DFT results

We ran r²SCAN ΔSCF on a Ga self-interstitial (Ga_{i}) in alpha-GaN (charge +1, atom: Ga with 3 N at 1.90 to 2.10 Å and 6 Ga at 2.25 to 2.71 Å, part of the defect) (remark: such values missed their lab check, which had only other elements) and found that its Ga 2p core-level shift relative to the perfect crystal is 0.54 eV, its Ga 2p initial-state CLS vs. defect-free bulk is 1.07 eV and its ΔEB(Ga 2p) due to final-state effects (vs. the pristine host) is -0.53 eV.

When a Ga atom (neighbours O at 1.86, 1.86, 1.87 and 1.90 Å; nearest metal Ga at 2.85 Å) in Ga2O3 in the amorphous phase (quenched structure 3, no defects) is calculated with r²SCAN ΔSCF (remark: not checked against measurements; a learned potential made the glass), the ΔBE(Ga 2p) relative to the Ga mean in the defect-free film is 0.22 eV.

When a Ga atom (neighbours O at 1.81, 1.85, 1.90 and 1.90 Å; nearest metal In at 2.95 Å; 3.76 Å from the defect) at an O vacancy (charge +2; the missing O was bonded to 2 In and 2 Ga; nearest metals In at 2.2 Å, Ga at 2.2 Å, Ga at 2.3 Å, In at 2.4 Å and In at 3.0 Å) in amorphous indium gallium zinc oxide with an atomic ratio of In:Ga:Zn = 3:2:1 is calculated with r²SCAN ΔSCF (remark: not checked against measurements; a learned potential made the glass; includes a lasting rearrangement of the glass; without the cell's charged background, about 0.2 eV higher per unit of positive charge), the ΔBE(Ga 2p) relative to the Ga mean in the defect-free film is 0.75 eV.

We ran HSE06 ΔSCF on r²SCAN geometries on a Ga atom (neighbours O at 1.84, 1.88, 1.93, 2.01 and 2.11 Å; nearest metal Zn at 3.02 Å) in amorphous In-Ga-Zn oxide (In:Ga:Zn = 2:2:1) (defect-free, quenched sample 5) (remark: not checked against measurements; a learned potential made the glass) and found that its ΔBE(Ga 2p) relative to the Ga mean in the defect-free film is -0.39 eV.

We ran LAK ΔSCF on r²SCAN geometries on a Ga atom (neighbours O at 1.81, 1.83, 1.86 and 1.98 Å; nearest metal Zn at 2.98 Å; 2.7 Å from the defect) at interstitial H (charge +1; as a hydroxyl; nearest metals Zn at 2.4 Å, Zn at 2.4 Å, Zn at 2.5 Å, Ga at 2.6 Å and Ga at 2.7 Å) in a-Ga-Zn-O (cation ratio Ga:Zn = 1:1) (remark: not checked against measurements; a learned potential made the glass; includes a lasting rearrangement of the glass; without the cell's charged background, about 0.2 eV higher per unit of positive charge) and found that its ΔBE(Ga 2p) relative to the Ga mean in the defect-free film is 0.16 eV.

We ran PBEsol ΔSCF on r²SCAN geometries on an As vacancy (VAs) in zinc-blende GaAs (charge +1, atom: Ga with 3 As at 2.40 Å, 2.9 Å from the defect) (remark: such values missed their lab check, which had only other elements; one k-point can split like atoms by about 0.3 eV) and found that its Ga 2p core-level shift relative to the perfect crystal is 0.62 eV.

When a Ga atom (neighbours O at 1.90, 1.90, 1.96, 2.00 and 2.01 Å; nearest metal In at 3.12 Å) in InGaZnO4 in the amorphous phase (quenched structure 4, no defects) is calculated with HSE06 ΔSCF on r²SCAN geometries (remark: not checked against measurements; a learned potential made the glass), the ΔBE(Ga 2p) relative to the Ga mean in the defect-free film is -0.09 eV.

When a Ga atom (with a share of the trapped electrons; neighbours O at 1.91, 1.92 and 1.93 Å; nearest metal Ga at 2.46 Å; 1.52 Å from the defect) at an O vacancy (charge 0; the missing O was bonded to 3 Ga; nearest metals Ga at 1.5 Å, Ga at 1.6 Å, Ga at 2.2 Å, Ga at 3.5 Å and Ga at 3.9 Å) in a-In-Ga-O (cation ratio In:Ga = 1:5) is calculated with r²SCAN ΔSCF (remark: not checked against measurements; a learned potential made the glass), the ΔBE(Ga 2p) relative to the Ga mean in the defect-free film is -0.60 eV.

When a Ga atom (neighbours O at 1.88, 1.94, 1.94, 1.97 and 1.98 Å; nearest metal In at 3.01 Å; 3.2 Å from the defect) at interstitial H (charge +1; as a hydroxyl; nearest metals Ga at 2.3 Å, In at 2.5 Å, Ga at 2.7 Å, Ga at 2.8 Å and In at 3.1 Å) in a-In-Ga-O (cation ratio In:Ga = 1:2) is calculated with r²SCAN ΔSCF (remark: not checked against measurements; a learned potential made the glass; without the cell's charged background, about 0.2 eV higher per unit of positive charge), the ΔBE(Ga 2p) relative to the Ga mean in the defect-free film is -0.12 eV.

We ran LAK ΔSCF on r²SCAN geometries on a Ga atom (neighbours O at 1.82, 1.82, 1.84 and 1.96 Å; nearest metal Zn at 2.95 Å; 2.44 Å from the defect) at interstitial H (charge +1; as a hydroxyl; nearest metals Ga at 2.4 Å, In at 2.7 Å, In at 2.7 Å, Ga at 2.9 Å and Ga at 3.1 Å) in amorphous In-Ga-Zn oxide (In:Ga:Zn = 4:1:1) (remark: not checked against measurements; a learned potential made the glass; without the cell's charged background, about 0.2 eV higher per unit of positive charge) and found that its ΔBE(Ga 2p) relative to the Ga mean in the defect-free film is 0.32 eV.

When a Ga atom (bonded to 3 O at 1.80 to 1.83 Å and 1 F at 1.86 Å; bonded to the added F; 3.6 Å into the amorphous InGaZnO4 from the interface) at an O vacancy with added 2 F (charge 0; 2.9 Å into the amorphous InGaZnO4 from the interface) in a stack of a-SiO2/a-InGaZnO4 stack (model 2) is calculated with HSE06 ΔSCF (remark: atoms' shifts narrowly missed their lab check; one small model of the interface; includes a wider rearrangement of the stack), the Ga 2p binding energy shift relative to the average inside the defect-free amorphous InGaZnO4 is 0.31 eV.

We ran r²SCAN ΔSCF on a Ga atom (neighbours O at 1.79, 1.79, 1.85 and 1.93 Å; nearest metal Zn at 2.84 Å) in amorphous In-Ga-Zn oxide (In:Ga:Zn = 1:3:6) (defect-free, quenched sample 2) (remark: not checked against measurements; a learned potential made the glass) and found that its ΔBE(Ga 2p) relative to the Ga mean in the defect-free film is 0.04 eV.

We ran HSE06 ΔSCF on r²SCAN geometries on a Ga atom (neighbours O at 1.81, 1.81 and 1.97 Å; H at 1.58 Å; nearest metal In at 2.91 Å; 1.58 Å from the defect) at an O vacancy holding one H (charge +1; as H on metal; the missing O was bonded to 1 In, 1 Ga and 1 Zn; nearest metals Ga at 2.0 Å, Zn at 2.0 Å, In at 2.2 Å, In at 3.2 Å and In at 3.3 Å) in amorphous indium gallium zinc oxide with an atomic ratio of In:Ga:Zn = 4:2:3 (remark: not checked against measurements; a learned potential made the glass; includes a lasting rearrangement of the glass; without the cell's charged background, about 0.2 eV higher per unit of positive charge) and found that its ΔBE(Ga 2p) relative to the Ga mean in the defect-free film is 0.36 eV.

When a random atom in amorphous In-Ga-Zn oxide (In:Ga:Zn = 3:1:1) (defect-free) is calculated with LAK ΔSCF on r²SCAN geometries (remark: not checked against measurements; a learned potential made the glass), the Ga 2p ⟨ΔEb⟩ over 8 sites (zero at the mean Ga binding energy of the film without defects) is -0.01 eV, the lowest Ga 2p core-level shift among 8 sites, relative to the mean Ga 2p binding energy of the defect-free film is -0.26 eV, the highest Ga 2p core-level shift among 8 sites, relative to the mean Ga 2p binding energy of the defect-free film is 0.53 eV, the 1σ of the Ga 2p CLS (N = 8 sites) is 0.26 eV, the mean shift in Ga 2p core-electron binding energy (ΔCEBE) across the 4 sites whose first coordination shell is 4 O, measured from the Ga average in the defect-free film is 0.03 eV and the mean shift in Ga 2p core-electron binding energy (ΔCEBE) across the 4 sites whose first coordination shell is 5 O, measured from the Ga average in the defect-free film is -0.06 eV.

When a Ga atom (neighbours O at 1.83, 1.84 and 1.85 Å; H at 1.60 Å; nearest metal Ga at 3.10 Å; 1.6 Å from the defect) at an O vacancy holding two H (charge +2; as one H on metal and a hydroxyl; the missing O was bonded to 2 In and 1 Ga; nearest metals Ga at 1.8 Å, In at 2.2 Å, In at 2.4 Å, Ga at 3.4 Å and Zn at 3.5 Å) in amorphous indium gallium zinc oxide with an atomic ratio of In:Ga:Zn = 3:1:2 is calculated with HSE06 ΔSCF on r²SCAN geometries (remark: not checked against measurements; a learned potential made the glass; without the cell's charged background, about 0.2 eV higher per unit of positive charge), the ΔBE(Ga 2p) relative to the Ga mean in the defect-free film is 0.51 eV.

We ran HSE06 ΔSCF on a Ga atom (bonded to 1 H at 1.52 Å and 3 N at 1.97 to 1.99 Å; 0.7 Å into the GaN from the interface) in a stack of SiO2 on GaN(1-100) (remark: atoms' shifts narrowly missed their lab check; one small model of the interface) and found that its Ga 2p core-level shift with respect to the mean binding energy in the GaN interior is -0.41 eV.

We ran HSE06 ΔSCF on r²SCAN geometries on a Ga atom (with a share of the trapped electrons; neighbours O at 1.86, 1.88 and 1.97 Å; nearest metal Ga at 2.58 Å; 1.53 Å from the defect) at an O vacancy (charge 0; the missing O was bonded to 1 In and 2 Ga; nearest metals Ga at 1.5 Å, Ga at 1.6 Å, In at 2.3 Å, In at 3.5 Å and Ga at 3.6 Å) in a-In-Ga-O (cation ratio In:Ga = 1:1) (remark: not checked against measurements; a learned potential made the glass; includes a lasting rearrangement of the glass) and found that its ΔBE(Ga 2p) relative to the Ga mean in the defect-free film is -0.25 eV.

We ran HSE06 ΔSCF on r²SCAN geometries on a Ga atom (with a share of the trapped electrons; neighbours O at 1.88, 1.90 and 1.94 Å; nearest metal Ga at 2.51 Å; 1.44 Å from the defect) at an O vacancy (charge 0; the missing O was bonded to 1 In and 3 Ga; nearest metals Ga at 1.4 Å, Ga at 1.5 Å, Ga at 2.4 Å, In at 2.4 Å and Ga at 3.2 Å) in amorphous indium gallium zinc oxide with an atomic ratio of In:Ga:Zn = 1:3:2 (remark: not checked against measurements; a learned potential made the glass) and found that its ΔBE(Ga 2p) relative to the Ga mean in the defect-free film is -0.20 eV.

We ran HSE06 ΔSCF on r²SCAN geometries on a random atom in amorphous indium gallium zinc oxide with an atomic ratio of In:Ga:Zn = 1:2:1 (defect-free) (remark: not checked against measurements; a learned potential made the glass) and found that its Ga 2p ⟨ΔEb⟩ over 8 sites (zero at the mean Ga binding energy of the film without defects) is 0.09 eV, its lowest Ga 2p core-level shift among 8 sites, relative to the mean Ga 2p binding energy of the defect-free film is -0.07 eV, its highest Ga 2p core-level shift among 8 sites, relative to the mean Ga 2p binding energy of the defect-free film is 0.34 eV, its 1σ of the Ga 2p CLS (N = 8 sites) is 0.16 eV, its In 3d ⟨ΔEb⟩ over 8 sites (zero at the mean In binding energy of the film without defects) is 0.05 eV and its lowest In 3d core-level shift among 8 sites, relative to the mean In 3d binding energy of the defect-free film is -0.58 eV.

When a Ga atom (neighbours O at 1.81, 1.87 and 1.89 Å; H at 1.53 Å; nearest metal Ga at 3.04 Å; 1.53 Å from the defect) at interstitial H (charge -1; as H on metal; nearest metals Ga at 1.5 Å, In at 2.3 Å, Zn at 2.5 Å, Zn at 2.5 Å and Zn at 3.1 Å) in amorphous indium gallium zinc oxide with an atomic ratio of In:Ga:Zn = 1:1:4 is calculated with HSE06 ΔSCF on r²SCAN geometries (remark: not checked against measurements; a learned potential made the glass; usually not the lowest form at this charge; includes a lasting rearrangement of the glass; without the cell's charged background, about 0.2 eV higher per unit of positive charge), the ΔBE(Ga 2p) relative to the Ga mean in the defect-free film is -0.43 eV.

When a Ga atom (with a share of the trapped electrons; neighbours O at 1.94, 2.00 and 2.02 Å; nearest metal Zn at 2.40 Å; 3.71 Å from the defect) at interstitial H (charge -1; as a hydroxyl; nearest metals Ga at 2.4 Å, Ga at 2.6 Å, Ga at 2.6 Å, Ga at 2.8 Å and Zn at 2.8 Å) in a-Ga-Zn-O (cation ratio Ga:Zn = 5:1) is calculated with r²SCAN ΔSCF (remark: not checked against measurements; a learned potential made the glass; it may ionize in a larger cell; metals trap two of the electrons, and in HSE06 such forms are almost never as stable as charge +1; includes a lasting rearrangement of the glass; without the cell's charged background, about 0.2 eV higher per unit of positive charge), the ΔBE(Ga 2p) relative to the Ga mean in the defect-free film is -1.01 eV.

We ran PBEsol ΔSCF on HSE06 geometries on a Ga atom (bonded to 3 N at 1.88 Å; 2.0 Å from the defect's centre; 3.5 Å into the GaN from the interface at the N face (000-1) of GaN) at interstitial H (charge +1; 5.4 Å into the GaN from the interface at the N face (000-1) of GaN) in a stack of pseudomorphic Al0.25Ga0.75N/GaN(0001) (remark: atoms' shifts narrowly missed their lab check; one small model of the interface; the alloy is an ordered stand-in) and found that its ΔBE (Ga 2p, same atom, with defect minus without) is 1.05 eV, its initial-state part of the defect-induced Ga 2p BE shift (same atom, with vs. without the defect) is 1.18 eV and its final-state contribution to the Ga 2p core-level shift relative to the same atom without the defect is -0.13 eV.

When a Ga atom (with a share of the trapped electrons; neighbours O at 1.84, 1.85, 1.86 and 1.89 Å; nearest metal Ga at 2.96 Å; 2.4 Å from the defect) at an O vacancy (charge 0; the missing O was bonded to 1 In, 1 Ga and 1 Zn; nearest metals Zn at 1.7 Å, In at 1.8 Å, Ga at 2.4 Å, Zn at 2.9 Å and In at 3.2 Å) in amorphous In-Ga-Zn oxide (In:Ga:Zn = 2:1:2) is calculated with r²SCAN ΔSCF (remark: not checked against measurements; a learned potential made the glass), the ΔBE(Ga 2p) relative to the Ga mean in the defect-free film is 0.10 eV.

We ran HSE06 ΔSCF on r²SCAN geometries on a Ga atom (neighbours O at 1.86, 1.91, 1.94, 1.95 and 2.14 Å; nearest metal Zn at 2.89 Å) in amorphous indium gallium zinc oxide with an atomic ratio of In:Ga:Zn = 5:1:6 (quenched structure 2, no defects) (remark: not checked against measurements; a learned potential made the glass) and found that its ΔBE(Ga 2p) relative to the Ga mean in the defect-free film is 0.08 eV.